First-principles data

| Formula | System | Method | Remark | Result |
|---|---|---|---|---|
| amorphous In-Ga-Zn-O (In:Ga:Zn = 2:1:3) | O atom (bonded to 2 Ga and 1 Zn at 1.82 to 2.09 Å), defect-free, melt-quenched sample 7 | LAK on r²SCAN geometries | such values missed their lab check; a learned potential made the glass | quadrupole coupling C_Q of ¹⁷O 5.11 MHz |
| amorphous In-Ga-Zn-O (In:Ga:Zn = 3:1:1) | O atom (bonded to 3 In and 1 Ga; 3.48 Å from the defect) at an O vacancy (charge 0; the missing O was bonded to 4 In; nearest metals In at 1.8 Å, In at 2.1 Å, In at 2.4 Å, In at 2.6 Å and In at 3.8 Å) | r²SCAN | such values missed their lab check; a learned potential made the glass; the sign means little, as η is near 1 | quadrupole coupling C_Q of ¹⁷O 1.85 MHz; field-gradient asymmetry η 0.99 |
| amorphous In-Ga-Zn-O (In:Ga:Zn = 2:3:1) | O atom (bonded to 2 In and 1 Ga; 2.55 Å from the defect) at an O vacancy (charge +2; the missing O was bonded to 2 In, 1 Ga and 1 Zn; nearest metals In at 2.3 Å, Zn at 2.3 Å, In at 2.9 Å, Ga at 2.9 Å and Ga at 3.4 Å) | r²SCAN | such values missed their lab check; a learned potential made the glass | quadrupole coupling C_Q of ¹⁷O -3.03 MHz; field-gradient asymmetry η 0.62 |
| a-InGaO (In:Ga = 1:2) | O atom (neighbours Ga at 1.88 Å (which has 4 O), Ga at 1.92 Å (3 O), Ga at 2.01 Å (5 O); 2.69 Å from the defect) at an O vacancy holding one H (charge -1; as H on metal; the missing O was bonded to 2 In and 1 Ga; nearest metals In at 1.9 Å, In at 1.9 Å, Ga at 1.9 Å, In at 3.3 Å and Ga at 3.5 Å) | LAK on r²SCAN geometries | such values missed their lab check; a learned potential made the glass; metals trap two of the electrons, and in HSE06 such forms are almost never as stable as charge +1 | quadrupole coupling C_Q of ¹⁷O 2.80 MHz; field-gradient asymmetry η 0.24 |